Simulation summary

| Formula | Space group | System | Theory | Result |
|---|---|---|---|---|
| hexagonal MoSeTe | P-6m2, hexagonal | neutral antisite molybdenum on the tellurium sublattice (Mo<sub>Te</sub>), calculated in a cell of 24 atoms | rev-vdW-DF2 | computed energy of the lowest unoccupied state relative to the highest occupied state 0.000 eV |
| monoclinic ordered MgSe<sub>0.4</sub>Te<sub>0.6</sub> | C2/m, monoclinic | neutral tellurium vacancy (V<sub>Te</sub>) (site 2 of 2), calculated in a cell of 40 atoms | PBE0 | computed energy of the lowest unoccupied state relative to the highest occupied state 0.979 eV; largest local spin magnetic moment μ<sub>spin</sub> 0.000 Bohr magnetons |
| orthorhombic TiSnO<sub>4</sub> | Cmmm, orthorhombic | titanium-site vanadium, substitution level 1/4 | HSE06+D3(BJ) | computed energy of the lowest unoccupied state relative to the highest occupied state 3.094 eV; net magnetic moment of the simulation cell (spin only) 1 Bohr magnetons; largest local spin magnetic moment μ<sub>spin</sub> 0.814 Bohr magnetons |
| WO3 | Pm-3m | N substituting for O, 16.7% N | TPSS | computed energy of the lowest unoccupied state relative to the highest occupied state 0.000 eV |